Simulation summary

Within r²SCAN+rVV10, Ta4Pd3S16 (space group C2/m) is found to have a density ρ of 5.77 g/cm3.
ScPd4Zn3 (space group R-3m) was studied in DFT (r2SCAN) (remark: elastically unstable), where its density ρ equals 9.35 g/cm3.